We ran PBE on a (010)-oriented AlGa<sub>3</sub>P<sub>3</sub>As surface (Cm, monoclinic) (5.9 Å film) and found that its E<sub>surf</sub> is 0.77 J m⁻².
We ran PBEsol on a (110)-oriented calcium hexaboride surface (Pm-3m, cubic) (8.8 Å film) (remark: doubtful: it includes the strain energy of another functional's geometry) and found that its E<sub>surf</sub> is 3.11 J m⁻².
When the (100) surface of AlPO4 (I-4) (5.1 Å film) is calculated with PBE (remark: doubtful: it includes the strain energy of another functional's geometry), the E<sub>surf</sub> is 0.55 J m⁻².
We ran PET-OMat-S (machine-learned potential) on the (010) surface of HfSnO4 (Cmmm) (3.5 Å film) and found that its E<sub>surf</sub> is 1.88 J m⁻².
We ran PBEsol on a (11-20)-oriented SnPbSSe surface (R3m, rhombohedral) (10.5 Å film) and found that its E<sub>surf</sub> is 0.40 J m⁻².
When a (001)-oriented rhodium silicide surface (P2<sub>1</sub>/c, monoclinic) (7.7 Å film) is calculated with PBE, the E<sub>surf</sub> is 1.46 J m⁻².
We ran PBEsol on a (010)-oriented Cd<sub>3</sub>SeTe<sub>2</sub> surface (Imm2, orthorhombic) (20.2 Å film) and found that its E<sub>surf</sub> is 0.27 J m⁻².
When a (11-20)-oriented SnBeAs<sub>2</sub> surface (R3m, rhombohedral) (3.9 Å film) is calculated with PET-OMat-S (machine-learned potential), the E<sub>surf</sub> is 0.49 J m⁻².
We ran PET-OMat-S+D3(BJ) (machine-learned potential) on the (11-20) surface of GaAlP2 (R3m) (7.8 Å film) and found that its E<sub>surf</sub> is 1.09 J m⁻².
We ran PBEsol on a (11-20)-oriented CuPt-ordered In<sub>0.5</sub>Ga<sub>0.5</sub>Sb surface (4.5 Å film) and found that its E<sub>surf</sub> is 0.40 J m⁻².
When a (100)-oriented GeC<sub>3</sub> surface (Imm2, orthorhombic) (7.1 Å film) is calculated with PBEsol, the E<sub>surf</sub> is 0.51 J m⁻².
When a (100)-oriented Ni<sub>3</sub>Fe<sub>2</sub> surface (C2/m, monoclinic) (7.2 Å film) is calculated with MACE-MPA-0 (machine-learned potential), the E<sub>surf</sub> is 2.52 J m⁻².
We ran LDA on a (11-20)-oriented CdPbSSe surface (R3m, rhombohedral) (8.1 Å film) (remark: doubtful: it includes the strain energy of another functional's geometry) and found that its E<sub>surf</sub> is 0.49 J m⁻².
We ran PBE on a (010)-oriented lithium cuprate surface (Immm, orthorhombic) (3.7 Å film) (remark: doubtful: it includes the strain energy of another functional's geometry) and found that its E<sub>surf</sub> is 0.61 J m⁻².
When a (010)-oriented Au<sub>2</sub>K<sub>2</sub>GeSe<sub>4</sub> surface (Fddd, orthorhombic) (14.0 Å film) is calculated with MACE-MPA-0+D3(BJ) (machine-learned potential), the E<sub>surf</sub> is 0.40 J m⁻².
When a (0001)-oriented GaRu<sub>3</sub> surface (P6<sub>3</sub>/mmc, hexagonal) (6.5 Å film) is calculated with PBE, the E<sub>surf</sub> is 1.59 J m⁻².
We ran rSCAN on a (0001)-oriented tantalum digermanide surface (P6<sub>2</sub>22, hexagonal) (11.4 Å film) (remark: doubtful: it includes the strain energy of another functional's geometry) and found that its E<sub>surf</sub> is 1.87 J m⁻².
When a (110)-oriented AlNiCoTi surface (P4mm, tetragonal) (8.4 Å film) is calculated with MACE-MPA-0 (machine-learned potential), the E<sub>surf</sub> is 1.76 J m⁻².
We ran PET-MAD-S 1.6 (machine-learned potential) on a (110)-oriented palladium diselenide surface (Pa-3, cubic) (6.6 Å film) and found that its E<sub>surf</sub> is 0.56 J m⁻².
When a (010)-oriented orthorhombic zinc germanium nitride surface (9.7 Å film) is calculated with PBEsol (remark: doubtful: it includes the strain energy of another functional's geometry), the E<sub>surf</sub> is 1.78 J m⁻².
We ran PBE on a (10-10)-oriented MoTiN<sub>2</sub> surface (P-3m1, trigonal) (9.8 Å film) and found that its E<sub>surf</sub> is 1.90 J m⁻².
When a (110)-oriented chalcopyrite-type zinc silicon phosphide surface (3.8 Å film) is calculated with PBE (remark: doubtful: it includes the strain energy of another functional's geometry), the E<sub>surf</sub> is 0.66 J m⁻².
When the In3TeSeS(11-20) surface (P3m1) (4.1 Å thin film) is calculated with PBE (remark: doubtful: it includes the strain energy of another functional's geometry), the E<sub>surf</sub> is 0.14 J m⁻².
When the (11-20) surface of Na2TaNbO6 (R-3) (8.3 Å film) is calculated with PBE, the E<sub>surf</sub> is 1.01 J m⁻².